DFT results

With EAM (force field), we obtain for PtPd₅ [#12] a bulk modulus of 208 GPa.